Q: What does PET-OMAD-S (machine-learned potential) give for CaGaGeH [#156]?
A: The c$_{44}$ is 33.53 GPa, the Poisson's ratio (Hill) is 0.243, the v$_{L}$ (polycrystal) is 4.680 km s⁻¹, the polycrystalline shear wave velocity is 2.726 km s⁻¹ and the Debye temperature from elastic wave velocities is 350.7 K.